HSE run on Be2PtBr8 (space group C2/m) finished: calculated lowest direct bandgap = 2.33 eV, calculated E_gap with SO coupling = 2.17 eV, calculated minimum direct band gap with spin-orbit coupling = 2.31 eV
r2SCAN+rVV10 run on calcium bismuth sulfide (CaBi2S4) (space group Cmcm) finished: modulus of rigidity (G) = 27.0 GPa, Young modulus = 71.0 GPa, Poisson's ratio (μ) = 0.32, ρ = 5.58 g/cm³, bulk modulus = 64.9 GPa, Ranganathan–Ostoja-Starzewski anisotropy index = 0.89